| crystal | symmetry | case | theory | optical birefringence at 532 nm |
|---|---|---|---|---|
| β-gallium oxide hydroxide | Pmn21 | wavelength: 532 | crystal optics for second-harmonic generation (r²SCAN+rVV10's bands, shifted to HSE06's gap) | 0.014 |